First-principles data

When Al at the symmetric Σ7 [-111] tilt grain boundary on the (321) plane in bcc Mo (one solute per 0.93 nm² of GB, occupying the Mo site that is most compressed) is calculated with DFT (r2SCAN) (remark: this method missed its lab check), the solute binding energy relative to a substitutional site in bulk Mo, negative if bound is -0.41 eV.